Relaxed structures from a DFT study of interstitial O near the interface of amorphous HfO2 on amorphous InGa3Zn2O8

They can include metastable forms and reference structures, such as a clean host or a free molecule. Learned potentials proposed many of the starting structures, and made any amorphous part.

A periodic cell (Ga60Hf80In20O321Zn40), relaxed in HSE06:
521
Lattice="11 11 0 -11 11 0 0 0 25.96" pbc="T T T"
O -4.735 8.383 0.022
O 6.279 8.364 -0.002
Ga 0.852 4.839 0.179
Ga 0.843 15.848 0.174
O 0.626 1.337 0.397
O 0.623 12.337 0.391
Ga 1.797 9.344 0.565
Ga -9.208 9.354 0.56
O 4.508 5.743 0.719
O -6.715 10.984 0.661
O 4.274 10.985 0.665
O 4.498 16.745 0.734
O 0.507 8.055 0.834
O 0.498 19.066 0.824
O -7.57 8.456 0.91
O 3.44 8.453 0.901
O -0.746 16.839 0.94
O -0.74 5.832 0.952
Zn -6.249 12.888 0.988
Zn 4.749 12.89 0.992
In -1.262 2.429 1.107
In -1.262 13.43 1.103
O -3.307 9.963 1.313
O 7.689 9.958 1.295
O 1.821 5.5 1.661
O -3.827 5.847 1.716
Zn 7.274 11.845 1.692
Zn -3.724 11.85 1.7
O 1.81 16.504 1.659
O -3.822 16.849 1.696
Zn -3.937 7.958 1.793
Zn 7.066 7.96 1.782
In -1.233 9.805 1.839
In 9.764 9.806 1.829
O -9.979 10.361 1.948
O 1.027 10.36 1.947
Ga -6.514 9.769 2.091
Ga 4.488 9.77 2.093
Ga -9.606 12.283 2.144
Ga 1.392 12.282 2.141
O -4.791 13.615 2.136
O 6.205 13.615 2.143
Zn -5.302 15.575 2.072
Zn 5.692 15.574 2.09
O -7.857 13.021 2.188
O 3.14 13.023 2.187
Ga 0.507 6.76 2.265
O -1.989 7.783 2.346
Ga 0.497 17.768 2.256
O -1.987 18.788 2.34
O 0.582 3.018 2.402
In 3.461 6.761 2.438
O 0.581 14.018 2.397
In 3.451 17.761 2.448
Ga -2.11 5.604 2.535
O 9.332 11.849 2.475
O -1.661 11.852 2.477
O -2.106 14.719 2.548
Ga -2.113 16.605 2.524
O -2.107 3.717 2.553
Zn 2.613 3.839 2.698
Zn 2.605 14.841 2.699
O -5.797 8.073 2.865
O 5.211 8.075 2.856
O -5.241 11.047 2.985
O 5.762 11.047 2.983
O 1.718 7.841 3.14
O 1.707 18.841 3.14
O 4.221 4.915 3.361
O 4.211 15.912 3.371
O -0.411 5.785 3.549
O -7.676 10.161 3.467
O 3.329 10.163 3.47
O -0.416 16.786 3.54
Zn -3.459 13.87 3.614
Zn 7.541 13.865 3.619
Ga -9.505 9.645 3.729
Ga 1.499 9.645 3.73
Zn -6.965 12 3.708
Zn 4.038 12.005 3.706
Ga 0.159 4.063 3.893
Ga 0.151 15.064 3.886
O -0.712 9.633 3.978
O -0.715 20.635 3.977
O -9.838 11.743 4.083
O 1.163 11.744 4.081
O -2.814 6.048 4.296
O -2.822 17.053 4.282
In -1.958 7.954 4.495
Ga -4.263 10.639 4.461
Ga 6.738 10.646 4.464
In -0.92 11.784 4.507
In 10.08 11.785 4.505
In -1.962 18.956 4.489
O 1.894 4.281 4.562
O 1.884 15.276 4.566
Ga -5.571 7.869 4.713
Ga 5.431 7.873 4.707
O -3.916 8.875 4.674
O 7.084 8.882 4.673
O 3.476 6.906 4.88
O -2.983 11.949 4.941
O 8.018 11.958 4.941
O 3.464 17.899 4.888
O -0.752 2.955 5.039
O -0.753 13.955 5.037
O -4.407 14.574 5.081
O 6.595 14.572 5.088
Ga 3.457 5.062 5.153
Ga 3.446 16.056 5.162
O -7.323 12.942 5.287
O 3.679 12.954 5.281
Ga -3.783 16.195 5.543
Ga -3.783 5.193 5.553
O 1.608 9.294 5.584
O 1.605 20.294 5.585
O -5.104 6.435 5.72
O 5.901 6.441 5.714
O -5.138 11.221 5.97
O 5.866 11.232 5.973
In -9.101 12.225 6.027
In 1.902 12.233 6.02
Ga 2.762 8.026 6.129
Ga 2.758 19.026 6.136
Zn -5.942 13.904 6.161
Zn 5.061 13.906 6.167
O -6.429 8.687 6.34
O 4.574 8.693 6.335
O -1.268 7.894 6.448
O -1.274 18.897 6.444
O -0.202 0.315 6.558
O -0.195 11.311 6.558
Zn 0.02 9.307 6.702
Zn 0.013 20.312 6.696
Ga -0.545 3.394 6.805
O 4.071 4.531 6.823
Ga -3.569 12.084 6.759
Ga 7.438 12.095 6.763
Ga -0.541 14.399 6.802
O 4.064 15.529 6.836
Ga -6.259 10.369 7.116
Ga 4.743 10.374 7.114
O 1.05 2.62 7.321
O -0.451 5.139 7.291
O -3.048 5.189 7.268
O 1.051 13.62 7.322
O -0.441 16.144 7.286
O -3.039 16.189 7.254
Zn -5.331 7.235 7.418
Zn 5.664 7.237 7.41
O -7.973 10.989 7.395
O 3.031 11.001 7.386
O -1.912 2.326 7.566
Ga -1.867 6.61 7.618
O -4.681 13.32 7.555
O -1.907 13.329 7.561
O 6.319 13.324 7.566
Ga -1.862 17.607 7.61
O 2.058 7.425 7.711
O 2.056 18.433 7.723
O -2.694 10.759 7.783
O 8.303 10.759 7.783
O -3.586 7.647 8.227
O 7.406 7.646 8.235
Ga 9.907 11.65 8.191
Ga -1.093 11.659 8.18
Zn 0.938 5.89 8.274
Zn 0.936 16.897 8.285
O -5.214 10.395 8.605
O 5.782 10.401 8.61
In -3.304 3.609 8.665
O 0.438 9.787 8.67
In -3.306 14.608 8.653
O 0.424 20.801 8.666
Ga 4.214 4.67 8.76
Ga 4.215 15.674 8.772
O -6.447 6.657 8.89
O 4.554 6.655 8.879
Ga -3.541 9.412 8.853
Ga 7.455 9.416 8.859
Ga -8.788 10.337 8.919
Ga 2.219 10.335 8.905
Zn 1.789 2.658 9.025
Zn 1.798 13.648 9.022
O -7.22 13.878 9.146
O -0.783 6.894 9.207
Zn 5.473 12.548 9.184
Zn -5.532 12.551 9.175
O 3.783 13.884 9.165
O -0.789 17.897 9.202
Ga 2.868 7.387 9.451
O -4.975 15.641 9.539
Ga 2.86 18.394 9.462
O 2.381 5.46 9.589
O -7.531 9.179 9.609
O 3.476 9.176 9.58
O 6.025 15.639 9.568
O 2.38 16.47 9.607
Ga -0.241 8.678 10.025
O -9.04 11.783 9.979
O 1.982 11.778 9.976
O -1.078 11.982 10.007
O 9.906 11.99 10.018
Ga -0.264 19.691 10.017
O -2.024 9.307 10.124
O 8.962 9.312 10.122
O -3.803 13.046 10.057
O 7.187 13.064 10.078
In -4.679 6.647 10.198
In 6.344 6.648 10.172
O -2.12 4.167 10.432
O -2.114 15.167 10.408
O -4.562 8.836 10.476
O 6.443 8.849 10.486
O 1.371 7.816 10.618
O 1.346 18.838 10.615
O 1.095 3.163 10.741
Ga -1.433 5.873 10.672
Ga -6.117 9.899 10.689
Ga 4.877 9.897 10.672
O 1.121 14.152 10.748
Ga -1.437 16.873 10.668
O -6.165 11.719 10.769
O 4.845 11.719 10.784
Ga -2.67 11.939 10.989
Ga 8.322 11.959 11.008
Zn 0.495 11.439 11.11
Zn -10.518 11.458 11.133
O -2.85 6.852 11.161
In -7.682 12.993 11.223
In 3.326 12.999 11.229
O -2.842 17.861 11.17
Ga 1.833 4.803 11.396
Ga 1.84 15.801 11.407
Zn -3.743 14.463 11.519
Zn 7.231 14.51 11.528
O 3.521 4.017 11.672
O -0.012 5.362 11.696
Ga -3.03 8.798 11.665
Ga 7.97 8.813 11.683
O 3.534 15.028 11.705
O -0.016 16.344 11.687
O 5.079 6.705 11.821
O -5.93 6.709 11.865
O 0.15 9.596 11.859
O 0.096 20.61 11.864
In -0.721 3.18 12.039
In -0.715 14.158 12.01
O -3.286 10.681 12.174
O 7.743 10.697 12.203
O -6.426 9.434 12.42
O 4.531 9.4 12.387
Ga 4.719 5.083 12.465
Ga 1.195 8.024 12.524
O -2.609 13.107 12.462
O 8.338 13.137 12.491
Ga 4.714 16.092 12.528
Ga 1.144 19.06 12.51
O -0.067 1.298 12.796
O -0.011 12.286 12.783
O 2.117 17.346 12.841
O 2.136 6.321 12.857
O -8.232 11.952 12.923
O -4.752 15.175 12.885
O 6.241 15.181 12.947
O 2.821 11.964 12.954
Zn -5.291 8.079 13.202
Zn 5.692 8.062 13.165
O 1.249 3.712 13.319
O 1.278 14.731 13.314
O -0.369 7.432 13.438
O -3.383 8.246 13.354
O 7.605 8.244 13.372
O -0.398 18.422 13.429
Zn -0.572 10.407 13.456
Zn 10.371 10.429 13.469
Zn 3.486 10.229 13.659
Zn -7.492 10.276 13.674
O -1.296 4.246 13.807
O -1.281 15.207 13.792
Hf 0.286 5.537 13.882
Hf 0.263 16.538 13.87
Hf -3.583 11.747 14.049
Hf 1.499 1.922 14.108
O 2.157 8.595 14.123
Hf 7.428 11.859 14.059
Hf 1.511 12.94 14.087
O 2.13 19.657 14.068
O 4.324 5.221 14.297
O 4.325 16.275 14.381
Zn -2.064 7.48 14.532
O -5.269 12.992 14.476
Zn -2.097 18.418 14.543
O -2.025 10.639 14.698
O 8.917 10.703 14.731
O 5.714 13.075 14.654
Hf 3.188 17.95 14.718
Hf 3.267 6.878 14.808
Hf -5.208 14.99 14.94
O -6.079 7.982 14.975
O 4.944 8.03 14.965
Hf 5.797 15.064 15.014
O -10.444 10.867 15.061
O 0.6 10.865 15.07
O 6.131 10.689 15.243
O -4.831 10.638 15.297
O -2.556 13.068 15.314
O 8.439 13.155 15.329
O 1.687 5.656 15.398
O 1.67 16.69 15.375
O -8.094 13.427 15.505
O 2.947 13.436 15.502
O -3.626 5.08 15.601
O -0.89 5.954 15.632
O 3.359 10.599 15.564
O -7.65 10.661 15.573
O -3.599 15.91 15.588
O -0.913 16.916 15.621
O 0.271 2.284 15.723
O 0.25 13.302 15.68
Hf -1.812 4.077 15.814
Hf -1.751 14.965 15.789
Hf -9.38 9.515 16.144
Hf 1.6 9.456 16.137
Hf -1.066 11.817 16.088
Hf 9.914 11.863 16.115
Hf 4.58 12.092 16.081
Hf -6.34 12.166 16.073
O -3.044 7.914 16.153
O -3.1 18.845 16.177
Hf 6.193 8.991 16.371
Hf -4.834 8.873 16.459
O 2.694 7.682 16.645
O 2.701 18.698 16.6
O 0.017 8.128 16.707
O -5.746 14.337 16.738
O -0.005 19.127 16.68
O 5.11 6.042 16.806
O 5.421 14.887 16.987
O -0.044 4.136 17.1
Hf 0.687 6.211 17.084
Hf 1.803 14.017 17.143
O -0.008 15.134 17.097
Hf 0.689 17.23 17.081
Hf 1.791 2.994 17.162
O -5.526 7.123 17.503
O 5.404 7.263 17.52
O -0.872 10.374 17.498
O 10.16 10.395 17.496
O 5.894 12.174 17.607
O -2.551 4.262 17.709
Hf -1.86 8.481 17.745
O -5.103 12.052 17.651
O -2.498 15.261 17.683
Hf -4.014 16.611 17.692
Hf -1.842 19.518 17.718
Hf -4.146 5.604 17.795
O 7.544 9.774 17.826
O -1.528 1.827 17.891
O -3.482 9.687 17.923
O 2.234 10.047 17.9
O -8.834 10.082 17.91
O -1.492 12.832 17.861
O -7.571 12.862 17.925
O 3.477 12.91 17.887
O 2.156 4.827 18.046
O 5.034 9.615 18.017
O 2.194 15.832 18.018
O -6.003 9.576 18.061
Hf -7.314 8.033 18.445
O 0.979 1.764 18.549
Hf 3.579 8.166 18.494
O 1.029 12.758 18.505
O -2.773 6.836 18.677
O -2.756 17.881 18.66
Hf -5.737 13.762 18.755
Hf 5.261 13.829 18.799
Hf -0.966 3.637 18.913
O -0.263 5.778 18.923
Hf -0.937 14.64 18.913
O -0.247 16.759 18.918
O 1.605 7.544 19.039
O 1.646 18.491 18.982
Hf 6.397 10.923 19.217
Hf -0.971 11.416 19.238
Hf 10.067 11.419 19.249
O -4.941 15.678 19.164
Hf -4.614 10.869 19.256
Hf -8.352 11.493 19.322
Hf 2.646 11.518 19.314
O 6.055 15.741 19.4
O -0.866 19.439 19.526
O -0.902 8.437 19.572
O 3.811 6.494 19.666
O 3.825 17.425 19.683
O -4.097 13.049 19.793
O 6.893 13.074 19.796
Hf 1.734 5.633 19.925
Hf 1.765 16.607 19.924
O -6.398 11.91 20.007
O 4.601 11.928 19.979
O -7.776 9.385 20.113
O 3.219 9.463 20.139
O 0.739 10.793 20.149
O 8.352 10.784 20.111
O -10.235 10.781 20.186
O -2.648 10.785 20.15
O -2.17 15.519 20.237
O 0.693 3.904 20.337
O -2.174 4.514 20.265
O 0.724 14.875 20.32
Hf -1.565 6.489 20.448
O -1.149 13.077 20.45
O -6.766 14.437 20.418
O 4.18 14.429 20.44
Hf -1.549 17.499 20.429
O -1.156 2.071 20.468
Hf 0.969 19.763 20.508
Hf 0.905 8.787 20.568
O 6.127 9.753 20.943
O -4.865 9.734 20.998
Hf 4.69 5.325 21.14
O -8.655 12.634 21.125
O 2.336 12.6 21.13
Hf 4.721 16.308 21.187
O 0.373 6.786 21.299
O -2.957 7.678 21.335
Hf -3.415 14.236 21.257
Hf 7.583 14.244 21.284
O 0.394 17.789 21.268
O -2.958 18.683 21.3
Hf 0.537 2.29 21.539
Hf 0.531 13.274 21.545
O 2.638 5.587 21.736
Hf -2.902 9.615 21.835
Hf 8.091 9.62 21.801
O 2.638 16.583 21.75
Hf -6.655 9.038 21.879
Hf 4.357 9.049 21.881
O -4.398 15.917 21.859
O -0.746 20.463 21.929
O -4.385 4.894 21.974
O -5.728 7.17 22.022
O 5.268 7.176 22.007
O -0.721 9.471 21.961
Hf -6.8 13.003 21.979
Hf 4.192 13.001 21.999
O 2.265 8.426 22.164
O 2.258 19.431 22.165
O -1.899 16.697 22.446
O -1.896 5.697 22.477
O -6.804 10.961 22.526
O 4.215 10.965 22.536
O 6.203 13.139 22.508
O -4.788 13.151 22.505
O -2.329 2.803 22.937
O -2.322 13.812 22.915
O -6.781 14.97 22.879
O 4.218 14.959 22.904
Hf -3.794 17.665 22.909
Hf -3.784 6.664 22.95
O 0.449 3.461 23.14
Hf 1.61 6.755 23.081
O 0.45 14.464 23.13
Hf 1.613 17.757 23.076
O 0.414 0.925 23.238
O 0.415 11.927 23.245
O -3.808 8.691 23.507
O 7.173 8.69 23.47
O -2.329 10.738 23.514
O 8.652 10.737 23.49
Hf -0.356 21.139 23.733
Hf -0.335 10.142 23.777
Hf -1.365 4.365 23.87
Hf -1.369 15.377 23.855
O 0.319 8.193 23.986
O -6.738 8.924 24.021
O 4.261 8.925 24.02
O -7.848 12.714 24.027
O 3.142 12.704 24.027
O 0.312 19.198 23.971
O 5.777 5.948 24.439
O 3.091 6.348 24.401
Hf -3.912 13.202 24.401
Hf 7.083 13.203 24.411
O 3.086 17.357 24.409
O 0.29 5.781 24.514
O -5.227 5.959 24.47
O 0.287 16.784 24.503
Hf -7.088 10.864 24.56
Hf 3.907 10.86 24.567
Hf 1.254 2.169 24.673
O -2.541 6.589 24.737
O -4.928 11.305 24.69
O 6.066 11.303 24.699
Hf 1.25 13.183 24.674
O -2.537 17.586 24.701
Hf 4.123 4.469 24.759
Hf 4.123 15.484 24.782
O -3.004 3.943 25.033
O -9.082 10.296 24.97
O 1.904 10.284 24.968
O -3.005 14.947 25.014
Hf 7.479 9.928 25.132
Hf -3.516 9.939 25.153
Hf 4.622 7.441 25.346
Hf -0.825 7.344 25.407
Hf -6.385 7.455 25.36
O -5.598 14 25.395
O 5.396 14.002 25.405
Hf -0.83 18.353 25.39
O -0.348 3.49 25.536
O 2.311 3.819 25.461
O -1.405 9.404 25.525
O -0.355 14.495 25.528
O 2.307 14.824 25.465
O -1.418 20.404 25.499
Zn -3.806 5.494 25.811
Zn -3.803 16.505 25.789
O -2.797 12.318 25.896
O 8.202 12.319 25.894
